PBEsol predicts that Ir₅Co₃Al₈ (Pmmm) has a magnetization M of 0.05 Bohr magnetons per atom.
PBEsol predicts that Co₂PtNi (Cmmm) (-2.25% uniaxial strain along [001]) has a magnetization M of 1.10 Bohr magnetons per atom.
PBE gives Fe₃CoB₄ (Pm) (+1.5% uniaxial strain along [010]) a magnetization M of 0.42 Bohr magnetons per atom.
LDA predicts that cobalt (Co) (Im-3m) has a magnetization M of 1.65 Bohr magnetons per atom. As measured, Co (Im-3m) has a saturation moment per atom of 1.41 μB (bcc).
PBE+D3(BJ) gives tolbachite (copper(II) chloride) (C2/m) a magnetization M of 0.31 Bohr magnetons per atom.
WC gives Fe₃CoPt₄Ag₄ (Pmm2) a magnetization M of 1.06 Bohr magnetons per atom.
r²SCAN gives RbK2V3O8 (P-3m1) a magnetization M of 0.00 Bohr magnetons per atom.
PBE gives CsFeSe₂ (Immm) (spins ferromagnetic) a magnetization M of 0.74 Bohr magnetons per atom.
LDA predicts that IrCo₂ (P-3m1) (+0.8% biaxial strain in the (0001) plane) has a magnetization M of 1.01 Bohr magnetons per atom.
PBE gives In₂Mn₂N₃Cl₃ (P-6m2) a magnetization M of 0.68 Bohr magnetons per atom.
r2SCAN+rVV10 predicts that SrVS3 (P63/mmc) has a magnetization M of 0.20 Bohr magnetons per atom.
r²SCAN predicts that SrMn₂As₂ (P-3m1) (+2% biaxial strain in the (0001) plane, other dimensions held) (remark: not the ground state) has a magnetization M of 1.70 Bohr magnetons per atom.
PBEsol gives KMnSb (P4/nmm) a magnetization M of 0.00 Bohr magnetons per atom.
PBEsol predicts that MoCrBi₄ (C2) has a magnetization M of 0.00 Bohr magnetons per atom.
rSCAN gives Fe₇CoPdNi₅ (P4mm) (-1.5% biaxial strain in the (001) plane) a magnetization M of 1.77 Bohr magnetons per atom.
r²SCAN gives CdMn₂Te₃ (P3m1) (+2% uniaxial strain along [0001]) a magnetization M of 0.00 Bohr magnetons per atom.